Computed values

Task: estimate the PBEsol result for TlScZr2O6 [Amm2] (on the lattice of TlAlZr2O6).
Answer: mean distance to the nearest neighbour 2.006 Å and mean distance from the Sc site to its 5 nearest neighbours 2.033 Å

Task: estimate the PBE+U result for BaFe7O9 [Pmm2].
Answer: volume 12.1 Å³ per atom

Q: What does PBE give for Ba2GeHgO5 [Pmm2, #25]?
A: The density of states within about 0.2 eV of the Fermi level is 0.144 states/eV per atom.

Q: What does GW (G0W0 from LDA) give for w-BN [P63mc] (+1% uniaxial strain along [0001])?
A: The calculated band gap is 7.03 eV.
Experiment gives unstrained BN (phase not stated) a band gap of 6.4 eV (300 K, indirect).

Task: estimate the MACE-MPA-0+D3(BJ) (machine-learned potential) result for Ba2CaO9Ti3 [Amm2, #38] (biaxial ε∥ = -1.5%, (001) plane).
Answer: energy relative to the unstrained cell 6.364 meV/atom and mean in-plane stress, positive in tension -5.553 GPa

Q: What does r²SCAN+D3(BJ) give for HfPtS2Se2 [P3m1, #156] (+2% strain applied along the [1-100] axis)?
A: The volume is 22.5 Å³ per atom.

Q: What does PBEsol give for a freestanding sheet of Se2Zr (remark: without LO-TO splitting)?
A: The top optical phonon is 257 cm⁻¹.

Q: What does PBEsol give for Fe5Y [P6/mmm, #191]?
A: The net moment is 1.48 μB per atom.